| Formula | System | Theory | Remark | Energy of the final state with respect to the neutral site plus free H2 [eV] |
|---|---|---|---|---|
| missing O atom near the interface of noncrystalline Al2O3 with the β-Ga2O3(-201) surface | 1.4 Å into the amorphous Al2O3 from interface 1, total charge 0, reaction: the O vacancy + H2 → 2 H on its cations | HSE | one path at one site in one model; not checked against measurements | -0.60 |
| an O vacancy near the interface of HfO2/SiO2 on Si0.75Ge0.25(001) strained to Si | 2.6 Å into the amorphous SiO2 from interface 1, the upper (001) face of Si0.75Ge0.25 against SiO2, total charge 0, reaction: among the atoms of Si-Si + H2, a step that breaks H-H and forms Hf-O, Si-H and Si-H | r2SCAN+rVV10 | one path at one site in one model; not checked against measurements | -2.19 |
| O-vacancy defect near the interface of an amorphous ZrO2 film on amorphous Al2O3 | 0.1 Å into the amorphous Al2O3 from interface 1, total charge 0, reaction: the O vacancy + H2 → 2 H on its cations | r2SCAN+rVV10 | one path at one site in one model; not checked against measurements | -1.70 |
| O-vacancy defect near the interface of an amorphous HfO2 film on amorphous In3GaZn2O8 | 0.5 Å into the amorphous In3GaZn2O8 from interface 2, total charge 0, reaction: the O vacancy + H2 → 2 H on its cations | r²SCAN | one path at one site in one model; may include a change elsewhere in the stack; not checked against measurements | 0.57 |
| O-vacancy defect near the interface of an amorphous HfO2 film on amorphous SiO2 | 5.4 Å into the amorphous SiO2 from interface 1, total charge 0, reaction: Si-Si + H2 → Si-H + H-Si | HISS | one path at one site in one model; the products have a lower arrangement; not checked against measurements | 1.58 |
| O-vacancy defect near the interface of an amorphous Al2O3 film on amorphous InGa3Zn2O8 | 1.9 Å into the amorphous Al2O3 from interface 2, total charge 0, reaction: the O vacancy + H2 → 2 H on its cations | RPBE | one path at one site in one model; not checked against measurements | 0.54 |
| O-vacancy defect near the interface of an amorphous Al2O3 film on amorphous InGaZn4O7 | 2.2 Å into the amorphous InGaZn4O7 from interface 1, total charge 0, reaction: the O vacancy + H2 → 2 H on its cations | HISS | one path at one site in one model; not checked against measurements | -0.75 |
| O-vacancy defect near the interface of an amorphous La2O3 film on amorphous SiO2 | 1.8 Å into the amorphous La2O3 from interface 1, total charge 0, reaction: the O vacancy + H2 → 2 H on its cations | RPBE | one path at one site in one model; the products have a lower arrangement; a lower spin state wasn't relaxed; not checked against measurements | -1.68 |
| O-vacancy defect near the interface of an amorphous Al2O3 film on amorphous In3GaZn2O8 | 0.6 Å into the amorphous In3GaZn2O8 from interface 2, total charge 0, reaction: the O vacancy + H2 → 2 H on its cations | r2SCAN+rVV10 | one path at one site in one model; the products have a lower arrangement; not checked against measurements | -0.04 |
| an O vacancy near the interface of amorphous Al2O3 on bixbyite In2O3(001) | 2.4 Å into the bixbyite In2O3 from interface 1, total charge 0, reaction: the O vacancy + H2 → 2 H on its cations | r²SCAN | one path at one site in one model; the products have a lower arrangement; not checked against measurements | 0.54 |
| O-vacancy defect near the interface of an amorphous HfO2 film on amorphous Al2O3 | 0.1 Å into the amorphous Al2O3 from interface 1, total charge 0, reaction: the O vacancy + H2 → 2 H on its cations | RPBE | one path at one site in one model; may include a change elsewhere in the stack; not checked against measurements | -1.11 |
| O-vacancy defect near the interface of an amorphous HfO2 film on amorphous InGaZnO4 | 1.1 Å into the amorphous HfO2 from interface 1, total charge 0, reaction: the O vacancy + H2 → 2 H on its cations | HISS | one path at one site in one model; may include a change elsewhere in the stack; not checked against measurements | -2.08 |
| regular Si-O bond near the a-ZrO2/a-SiO2 interface | 1.4 Å into the amorphous SiO2 from interface 1, total charge 0, reaction: Si-O + H2 → Si-H + H-O | HISS | one path at one site in one model; the products have a lower arrangement; not checked against measurements | 3.08 |
| regular Ga-O bond near the a-HfO2/a-InGaZn4O7 interface | 2.1 Å into the amorphous InGaZn4O7 from interface 1, total charge 0, reaction: Ga-O + H2 → Ga-H + H-O | HSE | one path at one site in one model; the products have a lower arrangement; not checked against measurements | 1.00 |
| regular Si-O bond near the a-SiO2/a-InGaZnO4 interface | 0.1 Å into the amorphous InGaZnO4 from interface 2, total charge 0, reaction: Si-O + H2 → Si-H + H-O | RPBE | one path at one site in one model; an end point may not be fully relaxed; the path dips below its end; the products have a lower arrangement; not checked against measurements | 1.89 |
| a regular Zn-O bond near the interface of amorphous HfO2 on amorphous InGa3Zn2O8 | 0.3 Å into the amorphous HfO2 from interface 1, total charge 0, reaction: Zn-O + H2 → Zn-H + H-O | r2SCAN+rVV10 | one path at one site in one model; the bonds that change differ from those named; the end differs between HSE06 and r2SCAN; not checked against measurements | 0.45 |
| an O vacancy near the interface of amorphous Al2O3 on amorphous InGaZnO4 | 2.0 Å into the amorphous Al2O3 from interface 2, total charge 0, reaction: the O vacancy + H2 → 2 H on its cations | HISS | one path at one site in one model; may include a change elsewhere in the stack; not checked against measurements | -0.40 |
| missing oxygen atom near the interface of o-Hf0.5Zr0.5O2(100) on a-Al2O3 | 0.7 Å into the amorphous Al2O3 from interface 1, total charge 0, reaction: the O vacancy + H2 → 2 H on its cations | HSE | one path at one site in one model; may include a change elsewhere in the stack; not checked against measurements | -1.25 |
| regular Al-O bond near the interface of Al2O3 on cation-terminated In0.5Ga0.5As(001) | 1.3 Å into the amorphous Al2O3 from interface 1, the upper cation-terminated (001) face of In0.5Ga0.5As against Al2O3, total charge 0, reaction: among the atoms of Al-O + H2, a step that breaks Ga-O, O-Al, O-Al and H-H and forms Ga-H, In-O and O-H | r2SCAN+rVV10 | one path at one site in one model; not checked against measurements | 1.23 |
| regular Al-O bond near the interface of Al2O3 on Ge(001) | 0.9 Å into the amorphous Al2O3 from interface 1, the upper (001) face of Ge against Al2O3, total charge 0, reaction: Al-O + H2 → Al-H + H-O | r²SCAN | one path at one site in one model; the end is hardly a minimum; not checked against measurements | 2.31 |